Calculated properties

PbH3BrClF (Pnma) was studied in LDA, where its hole mass (harmonic mean over directions) equals 2.573 m_e. Within PBEsol, MgCd2Sn2S5 (magnesium cadmium tin sulfide) (R-3m) (remark: doubtful: the gap is so narrow that the bands may be inverted) is found to have a hole mass (harmonic mean over directions) of 0.376 m_e.